Computed values

Formula; Space group; Theory; C44 [GPa]; C55 [GPa]; C66 [GPa]; C15 [GPa]; C25 [GPa]; C35 [GPa]
Na2MgGeO4; Pc, no. 7; DFT-r2SCAN; 44.2; 44.9; 26.2; 0.1; -1.0; 0.2